[rev-vdW-DF2] α-cristobalite SiO2(101) with 4.9 single silanols per nm², band of the O-H stretch of OH bonded to Si (one mode per cell) at the reacting site after the step O-HfI3* + NH3 → O-HfI2(NH2)* + HI (earlier: HfI4 binds at O-H and loses I as HI), 1.6 nm² cell (remark: such values missed their lab check in r2SCAN+rVV10; the product may have lower forms): harmonic wavenumber = 3691 cm-1